First-principles data

compound; space group; system; theory; remark; result; observed
CuPt-ordered GaAs0.5Sb0.5(11-20) slab; -; 6.3 Å thick film; PET-OMAD-S (machine-learned potential); -; surface energy γ 0.5 J/m^2; -
rutile (titania); -; -; HSEsol; -; computed direct band gap 3.336 eV; smallest direct gap = 3.2 eV (rutile)
ZrTiS4; P21/m; -; GGA-PBEsol; -; minimum distance between any two atoms 2.394 Å; -
FeNiB; #38; -; GGA-PBE; -; "lattice parameter a 4.220 Å; lattice parameter b 7.104 Å; c 7.133 Å"; -
Zr4CdSnC2; #187; -; GGA-PBEsol; -; electronic DOS in a window of about ±0.4 eV centered on the Fermi energy 0.473 states/eV per atom; -
ZrSSe; -; neutral S vacancy (site 2 of 3) in a sheet, 24-atom cell; PW91; doubtful: the moment doesn't fit the electron count, so bands are partly filled on this k-mesh; "total spin magnetic moment of the cell 1.261 Bohr magnetons; largest local spin magnetic moment μ_spin 0.211 Bohr magnetons"; -
rock salt scandium mononitride; #225; -; HSE06; -; computed E_g 0.9 eV; band gap = 0.9 eV
MnBi2Te4; #166; isolated sheet, 1-layer; PBE+D3(BJ); -; conduction band minimum below the vacuum level 4.1 eV; -
Te; P3121; (0001) surface, 8.0 Å film; PET-OMat-S (machine-learned potential); -; surface energy γ 0.4 J/m^2; -
ordered Sn0.25Si0.75C; #156; neutral Si-on-C antisite (site 3 of 4), (0001) biaxial strain ε = -1.5% (indexed on the ordered crystal's axes), 32 atoms per cell, elemental reference states; GGA-PBEsol; -; E_form 3.9 eV; -
zinc blende indium(III) antimonide; #216; neutral In vacancy defect, supercell of 32 atoms, under indium-rich conditions; PBE+D3(BJ); doubtful: it includes the strain energy of another functional's geometry; E_form 2.7 eV; -
TiNb2Al9; #12; neutral C interstitial defect, 36 atoms per supercell, pure elements as reference; r²SCAN; doubtful: it includes the strain energy of another functional's geometry; E_form 0.8 eV; -
BiSbSe2Te; R3m; -; PET-OMAD-S (machine-learned potential); doubtful: it includes the strain energy of another functional's geometry; heat of formation -0.2 eV per atom; -
VTaNbC3; #156; -; r²SCAN; -; "lattice parameter a 3.107 Å; c 7.529 Å"; -
ordered Hf0.5Zr0.5Si; #11; -; GGA-PBE; -; V/N 17 A^3/atom; -
TaMoC2; #44; -; PET-OMAD-S (machine-learned potential); -; "G_Hill 177.6 GPa; isotropic Young's modulus in the Voigt–Reuss–Hill (VRH) scheme 445.6 GPa; Poisson's ratio (Voigt–Reuss–Hill average) 0.254; longitudinal sound speed in the polycrystalline material 6.802 km s⁻¹; shear sound speed (polycrystalline) 3.904 km s⁻¹; Debye characteristic temperature from elastic data 585.5 K"; -
ordered Mg0.75Zn0.25Se; #215; -; PET-MAD-S 1.6 (machine-learned potential); -; "G_Hill 19.99 GPa; isotropic Young's modulus in the Voigt–Reuss–Hill (VRH) scheme 53.03 GPa; Γ-point frequency of the computational cell's topmost phonon branch 310.9 cm^-1; ZnSe–MgSe mixing energy (F-43m endmembers as reference) 11.21 meV per atom; Poisson's ratio (Voigt–Reuss–Hill average) 0.327; longitudinal sound speed in the polycrystalline material 4.573 km s⁻¹"; -
face-centered cubic aluminum; -; -; r²SCAN; -; "electronic DOS in a window of about ±0.4 eV centered on the Fermi energy 0.374 states/eV per atom; G_Hill 40.07 GPa; isotropic Young's modulus in the Voigt–Reuss–Hill (VRH) scheme 105.0 GPa; elastic modulus C11 136.5 GPa; elastic modulus C12 70.47 GPa; elastic modulus C44 45.63 GPa"; shear modulus = 26 GPa (bulk), Young's modulus = 69 GPa (293 K), C11 = 106.9 GPa (single crystal, 293 K, ultrasonic), C12 = 62.6 GPa (single crystal, 293 K, ultrasonic), C44 = 28.4 GPa (fcc, single crystal, 298 K)
Al2CS; #160; -; PET-MAD-S 1.6 (machine-learned potential); -; V/N 16 A^3/atom; -
PtMoSe3Te; #156; neutral Mo vacancy defect, 24-atom host supercell; SCAN; -; electronic DOS in a window of about ±0.4 eV centered on the Fermi energy 0.666 states/eV per atom; -
Ti2WSi6; -; (100) thin film, t_film ≈ 8 Å, surface ∥ parent {001}_tet, Ge replacing the outermost Si; r²SCAN; -; electron work function 4.8 eV; -
TiCrC2; R-3m; -; WC; -; electronic DOS in a window of about ±0.4 eV centered on the Fermi energy 0.606 states/eV per atom; -
Ga4Al2N3P3; #156; -; GGA-PBE; -; "lattice parameter a 3.522 Å; c 17.49 Å"; -
Ta3B2(100) slab; #127; 9.3 Å thick film; r²SCAN; doubtful: it includes the strain energy of another functional's geometry; surface energy γ 3.5 J/m^2; -